## Ga3AlP4 (space group P-43m), at 300 K
DFT-r2SCAN results
median MFP of heat-carrying phonons: 840 nm
κ-weighted median phonon speed: 3.4 km/s
median phonon lifetime (heat-carrying modes): 250 ps